ScAg2Au [Pmmn, #59] | r²SCAN | states at the Fermi level: 0.39 per eV per atom
Y7Al [Fm-3m, #225] | r²SCAN | states at the Fermi level: 0.69 per eV per atom
LaSn2Sb [P4/mmm, #123] | r2SCAN+rVV10 | states at the Fermi level: 0.59 per eV per atom
Ba6Ag5Ga [Immm, #71] | r²SCAN | states at the Fermi level: 0.88 per eV per atom
Pd2ZnBi [P4/mmm, #123] | r²SCAN | states at the Fermi level: 0.35 per eV per atom
LaMgCu [P-62m, #189] | r²SCAN | states at the Fermi level: 0.90 per eV per atom
Hf3TiSb2P2 [P3m1] | r²SCAN | states at the Fermi level: 0.25 per eV per atom
Co4ZnGe2 [R-3m, #166] | r²SCAN | states at the Fermi level: 0.43 per eV per atom
Pd2MnSi [Cmcm, #63] | r²SCAN | states at the Fermi level: 0.27 per eV per atom
FeB-type YCu [Pnma, #62] | r²SCAN | states at the Fermi level: 0.62 per eV per atom
Hf2Ru5GaB2 [P4/mbm] | r²SCAN | states at the Fermi level: 0.58 per eV per atom
YbRh2SiP [I4mm, #107] | r²SCAN | states at the Fermi level: 0.60 per eV per atom